Q: What does DFT-r2SCAN give for MgSnZr₆ in P6̄m2?
A: The a is 6.330 Å and the length of lattice vector c is 5.167 Å.

Task: estimate the DFT-r2SCAN result for Pb substituting for Rh in Rh in Fm-3m (1 in 27).
Answer: a 3.828 Å, ⟨d⟩ from the doped site to its 12 NNs 2.754 Å and per-atom volume change ΔV/V0 2.251 %

Task: estimate the DFT-r2SCAN result for Ag substituting for In in InSn3 in I4/mmm (1 in 9).
Answer: a 4.657 Å, length of lattice vector c 9.925 Å, ⟨d⟩ from the doped site to its 12 NNs 3.255 Å and per-atom volume change ΔV/V0 -0.966 %

Q: What does DFT-r2SCAN give for a Pt atom occupying a Mo lattice site (10-fold site) in Al₄Mo in Cm (1/6 substitution)?
A: The a is 5.231 Å, the b-axis length is 17.68 Å, the length of lattice vector c is 5.160 Å, the ⟨d⟩ from the doped site to its 10 NNs is 2.698 Å and the per-atom volume change ΔV/V0 is -0.994 %.